Calculated properties

gaseous CH2=C=CH2, name: allene by B2GP-PLYP-D3(BJ)//ωB97X-D3(BJ) → vertical ionization energy 10.17 eV, adiabatic ionization energy 9.52 eV
gaseous Hf(vinyl)4, name: tetravinylhafnium by r2SCAN-D4//ωB97X-D3(BJ) (remark: not checked against measurements) → vertical ionization energy 8.65 eV, adiabatic ionization energy (the cation is rearranged) 5.37 eV, adiabatic electron affinity 0.59 eV, anion vertical detachment energy 0.90 eV
gaseous Ta(NtBu)(OH), name: (tert-butylimido)(hydroxo)tantalum by PBE0-D3(BJ)//ωB97X-D3(BJ) (remark: not checked against measurements) → vertical ionization energy 6.62 eV, adiabatic ionization energy 6.49 eV, vertical electron affinity 0.64 eV, adiabatic electron affinity 0.82 eV, anion vertical detachment energy 1.32 eV
gaseous GaMe2(SH), name: dimethyl(sulfanyl)gallium by ωB97M-V//ωB97X-D3(BJ) (remark: not checked against measurements) → vertical ionization energy 9.57 eV, adiabatic ionization energy 8.94 eV, adiabatic electron affinity 0.17 eV, anion vertical detachment energy 1.12 eV
gaseous MoCp2Cl2, name: dichlorobis(cyclopentadienyl)molybdenum by PBE0-D3(BJ)//ωB97X-D3(BJ) (remark: not checked against measurements) → vertical ionization energy 6.80 eV, adiabatic ionization energy 6.50 eV, vertical electron affinity 0.28 eV, adiabatic electron affinity (the anion is in loosely held pieces) 1.58 eV, anion vertical detachment energy (the anion is in loosely held pieces) 3.15 eV
gaseous Al(O)Me, name: methyloxoaluminium by CCSD(T)//ωB97X-D3(BJ) (remark: not checked against measurements) → vertical ionization energy 9.64 eV, adiabatic ionization energy 9.36 eV, vertical electron affinity 0.34 eV, adiabatic electron affinity 0.85 eV, anion vertical detachment energy 1.41 eV
gaseous HfCl(NH3), name: amminechlorohafnium by CCSD(T)//ωB97X-D3(BJ) (remark: not checked against measurements) → vertical ionization energy 5.97 eV, adiabatic ionization energy 5.91 eV, vertical electron affinity 0.19 eV
gaseous SeMeBr, name: bromo(methyl)selenium by r2SCAN-D4//ωB97X-D3(BJ) (remark: not checked against measurements) → vertical ionization energy 8.53 eV, adiabatic ionization energy 8.47 eV, vertical electron affinity 0.47 eV, adiabatic electron affinity 1.71 eV, anion vertical detachment energy 2.73 eV
gaseous IrMeF, name: fluoro(methyl)iridium by CCSD(T)//ωB97X-D3(BJ) (remark: not checked against measurements; a ground state's spin is unsure) → vertical ionization energy 9.18 eV, adiabatic ionization energy (the cation is rearranged) 8.41 eV, vertical electron affinity 1.77 eV, anion vertical detachment energy (the anion is rearranged) 2.70 eV
gaseous ZnHEt, name: ethylhydridozinc by PBE0-D3(BJ)//ωB97X-D3(BJ) (remark: not checked against measurements) → vertical ionization energy 9.22 eV, adiabatic ionization energy 8.65 eV
gaseous W(CO)3(NH3), name: amminetricarbonyltungsten by r2SCAN-D4//ωB97X-D3(BJ) (remark: not checked against measurements) → vertical ionization energy 7.37 eV, adiabatic ionization energy 7.35 eV, vertical electron affinity 0.94 eV, adiabatic electron affinity 1.11 eV, anion vertical detachment energy 1.23 eV
gaseous GeH2Me2, name: dimethylgermane by ωB97M-V//ωB97X-D3(BJ) (remark: not checked against measurements) → vertical ionization energy 10.70 eV, adiabatic ionization energy 9.60 eV
gaseous S3, name: trisulfur by PBE0-D3(BJ)//ωB97X-D3(BJ) → vertical ionization energy 9.66 eV
gaseous ZnMe(CF3), name: methyl(trifluoromethyl)zinc by PBE0-D3(BJ)//ωB97X-D3(BJ) → vertical ionization energy 10.19 eV
gaseous CHClBrI, name: bromochloroiodomethane by B2GP-PLYP-D3(BJ)//ωB97X-D3(BJ) → vertical ionization energy 9.69 eV
gaseous TaF4(NH2), name: amidotetrafluorotantalum by PBE0-D3(BJ)//ωB97X-D3(BJ) (remark: not checked against measurements) → vertical ionization energy 11.20 eV, adiabatic ionization energy 9.91 eV, vertical electron affinity 0.32 eV, adiabatic electron affinity 0.67 eV, anion vertical detachment energy 1.37 eV